Computed values

At the r²SCAN level, YScInN₃ [P3m1, trigonal] (remark: without LO-TO splitting) shows a highest phonon wavenumber at q = 0 (without LO–TO splitting) of 604 cm⁻¹.
According to MACE-MPA-0 (machine-learned potential), L12 FeCu₃ (remark: not the ground state) has a G_H of 49.14 GPa, a VRH Young's modulus of 131.3 GPa, an elastic constant C11 of 162.3 GPa, an elastic constant C12 of 118.7 GPa, an elastic constant C44 of 83.99 GPa and a VRH Poisson's ratio of 0.336.
According to PBEsol, an atomically thin sheet of Mo₂SSe₃ (uniaxial strain of +1% in the sheet plane, transverse to the shortest primitive vector) has a strain energy per atom of 0.960 meV per atom and a uniaxial membrane stress (negative in compression) of 1.142 N/m.
According to PBE, Be₃CdO₄ [I-42m, tetragonal] has a heat of formation of -2.1 eV per atom.
At the PBE level, Zr2NbMoC4 [R3m] shows a heat of formation of -0.6 eV per atom.
According to GFN1-xTB (tight binding), W₃MoSe₈ [Imm2, orthorhombic] ((001)-plane biaxial strain: +1%, cell clamped out of plane) has a directionally averaged hole effective mass (harmonic mean) of 1.166 m_e.
At the PBE+D3(BJ) level, CdSnPAs [R3m, rhombohedral] (remark: doubtful: differences from other cells or methods may come from unequal k-meshes, smearings or other settings) shows a frequency of the lowest Γ-point optical mode (negative values denote imaginary frequencies) of 45.29 cm⁻¹.
At the AM05 level, Zr₁₀AlSi₆Sn [P-31m, trigonal] (remark: doubtful: it includes the strain energy of another functional's geometry) shows a heat of formation of -0.8 eV per atom.
According to LDA, Mo₄S₇Se [P3m1, trigonal] (under biaxial strain of -1% in the (0001) plane) has an electron effective mass of 0.57 m_e.
According to LDA, SbAlO3 [P4mm] has an electron effective mass of 0.33 m_e.
According to PBE, Mn₂NiS₂Se [P3m1, trigonal] (under biaxial strain of +2% in the (11-20) plane) has a density of states within about 0.2 eV of the Fermi energy of 0.497 states/eV per atom, a spin polarisation in the vicinity of the Fermi level of 26.29 % and a largest local magnetic moment (spin contribution) of 3.900 Bohr magnetons.
According to HSEsol, rock-salt YN [Fm-3m] has a theoretical bandgap energy of 1.1 eV. As measured, it has a band gap of 1.5 eV.
According to PBE0@PBE, BaAg₂SnS₄ [I222, orthorhombic] ((001)-plane biaxial strain: +1%, cell clamped out of plane) has a theoretical bandgap energy of 2.1 eV. In the lab, unstrained BaAg2SnS4 (orthorhombic, I222) shows a band gap of 1.77 eV (single crystal).
At the PBEsol level, W3MoO12 [I4mm] (+1.5% biaxial strain in the (100) plane) shows a lattice constant c of 7.995 angstrom, a crystallographic density D_x of 6.082 g/cc, a nearest-neighbor distance averaged over all atoms of 1.830 angstrom, a d_min(Mo–first shell) of 1.730 angstrom, a longest center-to-vertex distance in the Mo coordination polyhedron of 1.927 angstrom and a strain along the (100) plane normal of -0.221 %.
According to rev-vdW-DF2, CrFeCl3Br3 [R3] (remark: doubtful) has a directionally averaged hole effective mass (harmonic mean) of 3.027 m_e.
According to PET-MAD-S 1.6 (machine-learned potential), Pb₃S₂Se [P-3m1, trigonal] has a G_H of 25.54 GPa, a VRH Young's modulus of 66.07 GPa, an elastic constant C11 of 86.32 GPa, an elastic constant C12 of 30.89 GPa, an elastic constant C13 of 43.10 GPa and an elastic constant C33 of 72.72 GPa.
According to WC, Si3P4 [I-43d] (remark: doubtful: it includes the strain energy of another functional's geometry) has a heat of formation of 0.0 eV per atom.
At the HSE06 level, Ge5Si [P3m1] shows a theoretical E_g (direct) of 1.058 eV.
At the LDA level, TiSi [Cmmm] (-0.8% uniaxial strain along [001]) shows a volume per atom of 14 Å³/atom.
According to PBE, Zn₄P₂S [P4/mmm, tetragonal] has a volume per atom of 18 Å³/atom.
At the HSE06@PBE level, MgZn₂HgSe₄ [Pmm2, orthorhombic] (under biaxial strain of +1% in the (001) plane) shows a theoretical bandgap energy of 1.5 eV.
According to PET-OMat-S (machine-learned potential), Mn2PtPd5 [P4/mmm] has a G_H of 52.76 GPa, a VRH Young's modulus of 141.3 GPa, an elastic constant C11 of 181.9 GPa, an elastic constant C12 of 128.3 GPa, an elastic constant C13 of 128.5 GPa and an elastic constant C33 of 181.7 GPa.
At the PBE+U level, NaV2Cr3O8 [Cm] shows a length of lattice vector a of 10.52 angstrom, a lattice parameter b of 6.100 angstrom, a lattice constant c of 6.108 angstrom and an interaxial angle β in the conventional cell of 125.3 deg.
According to LDA, rocksalt indium nitride [Fm-3m, cubic] ([110]–[001] shear strain: +0.75%) has a strain energy per atom of 0.271 meV per atom and a tangential stress of 0.966 GPa.
According to PBEsol, YFeS₃ [Pm-3m, cubic] has a heat of formation of -0.9 eV per atom.
At the PBE+D3 level, Ge₃Si₃N₈ [Pm, monoclinic] (under biaxial strain of +1% in the (010) plane) shows a theoretical E_g (direct) of 3.352 eV.
According to optB88-vdW, fluorite-type yttrium dihydride (remark: without LO-TO splitting) has a highest phonon wavenumber at q = 0 (without LO–TO splitting) of 1131 cm⁻¹.
According to PBEsol, ScNbC₂ [R-3m, rhombohedral] (under biaxial strain of +0.5% in the (0001) plane) has a volume per atom of 12 Å³/atom.
At the PBEsol level, ScBi2GaO6 [R-3] shows a theoretical bandgap energy of 2.6 eV.
At the revPBE level, ZnPbPSb [Pmm2, orthorhombic] (remark: doubtful) shows a density of states within about 0.2 eV of the Fermi energy of 0.161 states/eV per atom.
According to PBE, Ag₃In₃AuSb [Pmm2, orthorhombic] (remark: doubtful: it includes the strain energy of another functional's geometry) has a heat of formation of 0.0 eV per atom.
According to PBE, aluminum nitride (AlN) (+2% axial strain in the [0001] direction) has a length of lattice vector a of 3.117 angstrom, a lattice constant c of 5.117 angstrom, a crystallographic density D_x of 3.161 g/cc, a nearest-neighbor distance averaged over all atoms of 1.906 angstrom, a d_min(Al–first shell) of 1.906 angstrom and a longest center-to-vertex distance in the Al coordination polyhedron of 1.932 angstrom. Experimentally, unstrained AlN (point group 6mm, P63mc) has a density of 3.26 g/cm³. Experimentally, unstrained AlN (wurtzite, P63mc) has a = 3.112, c = 4.982 Å.